Simulation summary

Ga replacing Hf neighboring F replacing O in HfZrO4 (HZO) (Pc) (polar orthorhombic phase, Hf and Zr in alternate (001) planes, charge -1, spin 1/2, on the O site with 2 Hf and 1 Zr at a mean 2.11 Å, about C1 symmetry, nucleus: Hf with 7 O at 2.04 to 2.26 Å, 3.5 Å from the atom with the most spin) was studied in r²SCAN on HSE06 geometries (remark: this charge is never the stable one; the isotropic part lacks core polarization), where its isotropic hyperfine coupling constant of ¹⁷⁷Hf equals 5.34 MHz and its ¹⁷⁷Hf dipolar HFC A_dip (A∥ = A_iso + 2A_dip) equals 0.52 MHz.

Within PBEsol on HSE06 geometries, Y replacing Hf neighboring F replacing O in polar orthorhombic hafnium oxide (Pca2_1) (charge -1, spin 1/2, on the O site with 3 Hf at a mean 2.10 Å, about C1 symmetry, nucleus: Hf with 7 O at 2.04 to 2.27 Å, 5.75 Å from the atom with the most spin) (remark: hardly checked against measurements for such a metal; this charge is never the stable one; the electron may be partly the host's own; the orbital term is left out, and may be large; the isotropic part lacks core polarization) is found to have an isotropic hyperfine coupling constant of ¹⁷⁷Hf of 15.7 MHz and a ¹⁷⁷Hf dipolar HFC A_dip (A∥ = A_iso + 2A_dip) of 0.43 MHz.